Computed values

- LaNi5In7 (space group Imm2): DFT (r2SCAN) reflectance at 450 nm 51 %, reflectance at 550 nm 50 %, reflectance at 633 nm 51 %, reflectance at 650 nm 52 %